Simulation summary

In experiments on La2Se3 (I-43d), the formation enthalpy is -223 kcal/mol (298 K). According to r2SCAN+rVV10, the lanthanum selenide La<sub>2</sub>Se<sub>3</sub> (space group Pnma) has a ΔH<sub>f</sub> of -2.36 eV per atom.
According to HSE06+D3, CuIn<sub>11</sub>Si<sub>12</sub>Se<sub>36</sub> (space group C2) has a ΔH<sub>f</sub> of -0.55 eV per atom.
According to DFT (r2SCAN), the lead iron oxide Pb<sub>8</sub>Fe<sub>2</sub>O<sub>11</sub> (space group P4/nnc) has a ΔH<sub>f</sub> of -1.30 eV per atom.
At the r2SCAN+rVV10 level, the rubidium scandium copper phosphide Rb<sub>2</sub>ScCuP<sub>2</sub> (space group P-4m2) shows a ΔH<sub>f</sub> of -0.79 eV per atom.
At the DFT (r2SCAN) level, SrThSc2PtGeN (space group P4/nmm) shows a ΔH<sub>f</sub> of -1.30 eV per atom.
According to r2SCAN+rVV10, KSc<sub>4</sub>Zr<sub>4</sub>Nb<sub>2</sub>C<sub>9</sub>F<sub>2</sub> (space group R3m) has a ΔH<sub>f</sub> of -1.26 eV per atom.
According to DFT (r2SCAN), ZrTa2C2 (space group R-3m) has a ΔH<sub>f</sub> of -0.83 eV per atom.
At the DFT (r2SCAN) level, Na<sub>2</sub>Nb<sub>2</sub>Si<sub>3</sub>O<sub>12</sub> (space group C2/c) shows a ΔH<sub>f</sub> of -2.86 eV per atom.
According to DFT (r2SCAN), Li<sub>8</sub>Ti<sub>12</sub>B<sub>32</sub>Br (space group R-3m) has a ΔH<sub>f</sub> of -0.89 eV per atom.
At the DFT (r2SCAN) level, ordered Mg<sub>0.5</sub>Zn<sub>0.5</sub>S (space group P3m1) shows a ΔH<sub>f</sub> of -1.23 eV per atom.
According to DFT (r2SCAN), the hafnium cobalt boride HfCo<sub>2</sub>B<sub>2</sub> (space group I4/mmm) has a ΔH<sub>f</sub> of -0.63 eV per atom.
According to r2SCAN+rVV10, TlSbO<sub>2</sub> (space group Cc) has a ΔH<sub>f</sub> of -1.19 eV per atom.
According to r2SCAN+rVV10, LiHg2GaTe4 (space group I-4) has a ΔH<sub>f</sub> of -0.44 eV per atom.
At the r2SCAN+rVV10 level, AgMg2InTe4 (space group I-42m) shows a ΔH<sub>f</sub> of -0.67 eV per atom.
According to r2SCAN+rVV10, LiTa<sub>4</sub>C<sub>14</sub>S<sub>8</sub> (space group P3) has a ΔH<sub>f</sub> of -0.60 eV per atom.
According to DFT (r2SCAN), the tungsten nitride W<sub>7</sub>N<sub>9</sub> (space group P6<sub>3</sub>/mcm) (spin-unpolarized) has a ΔH<sub>f</sub> of -0.46 eV per atom.
According to DFT (r2SCAN), CrSi2-type WAl2 (space group P6222) has a ΔH<sub>f</sub> of -0.02 eV per atom.
At the r2SCAN+rVV10 level, HgAsP (space group R3m) shows a ΔH<sub>f</sub> of 0.06 eV per atom.
According to DFT (r2SCAN), the titanium germanide Ti<sub>3</sub>Ge (space group P4<sub>2</sub>/n) has a ΔH<sub>f</sub> of -0.50 eV per atom.
According to DFT (r2SCAN), the potassium tungsten oxide K<sub>2</sub>W<sub>2</sub>O<sub>7</sub> (space group Cmce) has a ΔH<sub>f</sub> of -2.37 eV per atom.
At the DFT (r2SCAN) level, Sr3PbN (space group Pm-3m) shows a ΔH<sub>f</sub> of -0.76 eV per atom.
At the hybrid DFT (HSE06) level, AlSiS (space group R-3m) shows a ΔH<sub>f</sub> of -0.67 eV per atom.
According to DFT (r2SCAN), HfTa<sub>2</sub>GeC<sub>2</sub> (space group P6<sub>3</sub>/mmc) has a ΔH<sub>f</sub> of -0.72 eV per atom.
At the DFT (r2SCAN) level, intermetallic Zr<sub>6</sub>PtCd (space group Pm-3) shows a ΔH<sub>f</sub> of -0.33 eV per atom.
At the DFT (r2SCAN) level, the calcium rhodium arsenide CaRhAs (space group Pnma) shows a ΔH<sub>f</sub> of -0.98 eV per atom.
According to DFT (r2SCAN), SrThSc<sub>2</sub>IrGeN (space group P4/nmm) has a ΔH<sub>f</sub> of -1.22 eV per atom.
According to DFT (r2SCAN), CaNi35Zn22Ge6 (space group Cmmm) has a ΔH<sub>f</sub> of -0.20 eV per atom.
At the DFT (r2SCAN) level, the calcium platinum telluride CaPtTe (space group F-43m) shows a ΔH<sub>f</sub> of -1.09 eV per atom.
At the DFT (r2SCAN) level, the copper scandium tungsten oxide CuScW<sub>2</sub>O<sub>8</sub> (space group C2/c) shows a ΔH<sub>f</sub> of -2.43 eV per atom.
At the hybrid DFT (HSE06) level, PbSi<sub>2</sub>O<sub>5</sub> (space group P2<sub>1</sub>/c) shows a ΔH<sub>f</sub> of -2.44 eV per atom.
At the DFT (r2SCAN) level, the cerium gadolinium nickel oxide Ce<sub>2</sub>Gd<sub>4</sub>NiO<sub>12</sub> (space group P-1) shows a ΔH<sub>f</sub> of -3.24 eV per atom.
According to DFT (r2SCAN), the copper lead tin antimonide Cu<sub>27</sub>Pb<sub>2</sub>Sn<sub>24</sub>Sb<sub>4</sub> (space group C2/m) has a ΔH<sub>f</sub> of 0.03 eV per atom.